We ran DFT (PBEsol) on Ti2TaNbAl12 (P4/mmm) and found that its density of states within about 0.4 eV of the Fermi energy is 0.309 states/eV per atom, its arithmetic mean of the Voigt and Reuss shear moduli is 103.1 GPa, its Hill-averaged Young's modulus is 241.9 GPa, its C11 is 229.6 GPa, its C12 is 97.96 GPa and its C13 is 49.45 GPa.
We ran HSE06 hybrid DFT on a Sc-for-Ge substitution in GeSe₂ (I-42d) (1 in 10) and found that its calculated largest eigenvalue gap in the neighborhood of the Fermi level is 2.297 eV, its calculated energy gap between occupied and unoccupied states is 0.000 eV, its net μ_spin per cell is 0.999 μB and its maximum site-projected spin moment is 0.087 μB. As measured, undoped GeSe2 (amorphous) has an optical gap of 2.18 eV (298 K, Tauc gap).
When the SrV₂O₆(001) surface (C2/c) (5.6 Å film) is calculated with PBEsol+U, the ionization potential (IP) is 7.71 eV.
We ran HSE06 hybrid DFT on a thin film exposing the (001) face of HfGe (about 10 Å thick, with Si for the outermost Ge) and found that its density of states within about 0.2 eV of the Fermi energy is 0.213 states/eV per atom.
When HfZrTi₂N₄ (P4mm) is calculated with r2SCAN+rVV10, the volume is 10.7 Å³/atom.
When a neutral In vacancy in InTeI (C2/m) (36-atom cell) is calculated with r2SCAN+D3(BJ), the average outward displacement of the defect's nearest neighbors is -0.479 Å and the maximum host-atom displacement is 1.430 Å.
When the (010) surface of BaCaO2 (Pnma) (5.5 Å film) is calculated with r2SCAN meta-GGA, the ionization potential (IP) is 2.64 eV.
We ran DFT-LDA on the (001) surface of NbW (P4/nmm) (6.5 Å film) and found that its density of states within about 0.2 eV of the Fermi energy is 1.773 states/eV per atom.
We ran DFT (PBEsol) on a neutral Ag vacancy (site 3 of 3) in Ag₆Zn₆Sn (C2/m) (26-atom cell, from the pure elements) and found that its E_form is 0.88 eV.
We ran DFT (PBEsol) on the Nb₂CuC(11-20) surface (P6₃/mmc) (4.7 Å film) and found that its density of states within about 0.2 eV of the Fermi energy is 0.844 states/eV per atom.
We ran r2SCAN+D3(BJ) on a Rb-for-Sr substitution in SrAl₄O₇ (C2/c) (1 in 4) (remark: doubtful: it includes the strain energy of another functional's geometry) and found that its ΔE_sub is 5.64 eV.
When In3SnBi (P21/m) is calculated with r2SCAN meta-GGA, the E_form is 0.05 eV per atom.